[DFT-PBEsol] Ti7MoN8 (space group Fm-3m): net magnetic moment μ = 0.00 μB per atom
[r2SCAN+U] monoclinic FeMgCaNaSi4O12 (space group C2): net magnetic moment μ = 0.00 μB per atom
[hybrid DFT (HSE06)] orthorhombic MnSeO3 (space group Pnma): calculated smallest valence-to-conduction band separation at the same k-point = 4.61 eV
[r2SCAN+rVV10] monoclinic Zr8ON2 (space group C2/m), (0 1 0) slab: surface energy γ = 2.14 J/m²
[DFT (r2SCAN)] Bi3Nb12VO36 (space group P1), (001) surface: surface energy γ = 0.85 J/m²
[DFT (r2SCAN)] orthorhombic AlZn11Sc (space group Imm2): net magnetic moment μ = 0.00 μB per atom
[r2SCAN+rVV10] cubic PbPo (space group Fm-3m), (1 0 0) slab: ionization energy = 4.62 eV
[r2SCAN+rVV10] orthorhombic Cd3TeSe2 (space group Fdd2): density ρ = 5.68 g cm⁻³, formation energy ΔEcp relative to the most competing phases = 8 meV/atom, energy of cohesion = 2.62 eV/atom
[DFT (r2SCAN)] orthorhombic HfRh2Si (space group Cmcm): density ρ = 11.34 g cm⁻³, formation energy ΔEcp relative to the most competing phases = 21 meV/atom, energy of cohesion = 6.52 eV/atom, DOS at EF = 0.52 per eV per atom
[DFT (r2SCAN)] tetragonal ScCaSb (space group I4/mmm), (0 0 1) slab (remark: on (001), O next to Ca, H to Sb): kinetic barrier to dissociation of surface-bound H2O with the r2SCAN meta-GGA = 0.90 eV, r2SCAN H2O(g) dissociative chemisorption barrier = 0.14 eV, r2SCAN TS energy for H2O dissociation relative to the gas-phase molecule and clean surface = 0.14 eV
[r2SCAN+rVV10] rhombohedral AlS (space group R-3m): energy of the self-trapped hole level above the valence band maximum = 0.83 eV, hole self-trapping energy = 0.15 eV
[DFT (r2SCAN)] Ca16TiSi7O32 (space group P1): modulus of rigidity (G) = 53 GPa, Young's modulus = 137 GPa